Simulation summary

the reaction WH2Cp2* → WH2(cyclo[CCHCHCHCH])(Cp)* + H* on W(110) by optB88-vdW//rev-vdW-DF2 (remark: the same calculation in rev-vdW-DF2 missed its lab check; it probably has a faster way to split) -> activation barrier from the adsorbed reactant 0.79 eV, energy of the transition state relative to the gas-phase reactant -4.01 eV
the reaction AlH(N(CH3)2)* → AlH* + N(CH3)2* on Al-terminated Al3Ta(110) by optB88-vdW//rev-vdW-DF2 (remark: the same calculation in rev-vdW-DF2 missed its lab check) -> activation barrier from the adsorbed reactant 1.00 eV
CH2C(O)O* → CHC(O)O* + H* on Ir(111) by optB88-vdW//rev-vdW-DF2 (remark: the same calculation in rev-vdW-DF2 missed its lab check) -> activation barrier from the adsorbed reactant 0.71 eV
MoSi2(110) surface step CHCCH(a) → CHCC(a) + H(a) (tetragonal phase, Mo/Si-terminated) by optB88-vdW//rev-vdW-DF2 (remark: the same calculation in rev-vdW-DF2 missed its lab check; a much lower path may exist) -> activation barrier from the adsorbed reactant 1.71 eV
the reaction CCHCHCHCC* → CCHCHCHC* + C* on Ru(0001) by RPBE//rev-vdW-DF2 -> activation barrier from the adsorbed reactant 0.65 eV
SiH2Cl(a) → SiHCl(a) + H(a) on CoSi2(110)-Co/Si by optB88-vdW//rev-vdW-DF2 (remark: the same calculation in rev-vdW-DF2 missed its lab check) -> activation barrier from the adsorbed reactant 0.11 eV
surface reaction SiHCl3(ads) → SiHCl2(ads) + Cl(ads) on C49-TiSi2(021) with Si termination (lattice parameters a < c < b) by RPBE//rev-vdW-DF2 (remark: a lower path, on which other bonds change too, may exist; the saddle is mainly another motion than the bond's breaking; further bonds break past the saddle; the reactant is unbound in this method, so this means little) -> activation barrier from the adsorbed reactant 0.85 eV
the reaction cyclo[CCCCCH(O)CH]* → CCHCH(O)CCC* on Mo(110) by r²SCAN+rVV10//rev-vdW-DF2 (remark: the same calculation in rev-vdW-DF2 missed its lab check) -> activation barrier from the adsorbed reactant 0.44 eV